Calculated properties

crystal; space group; case; functional; orientationally averaged lattice thermal conductivity κ_lat with boundary scattering in 20 nm grains and the mass of one element changed (r²SCAN-BTE, T = 300 K) [W/m-K]
cubic ordered Mg0.75Zn0.25S; P-43m, no. 215; temperature: 300, grain: 20, mass of: Mg, mass: 65.4; Boltzmann equation in r2SCAN, with Mg's mass set to 65.4; 4.36